With PBEsol, we obtain for BaSrLa2Al4O12 (I4/mmm) a volume per atom of 11.0 Å3/atom.